DD-RSH-CAM predicts that Li substituting for In (LiIn) in InAl3P4 in P-43m, cubic (an ordered alloy) (remark: this charge state isn't settled) has a distance between Li and its nearest neighbor P in the +1 charge state of 2.54 angstrom and a displacement of Li from the lattice site in charge state +1 of 0.08 angstrom.

r2SCAN gives Li substituting for Al (LiAl) in Ga3AlP4 in P-43m, cubic (an ordered alloy) (remark: this charge state isn't settled) a distance between Li and its nearest neighbor P in the 0 charge state of 2.36 angstrom and a displacement of Li from the lattice site in charge state 0 of 0.04 angstrom.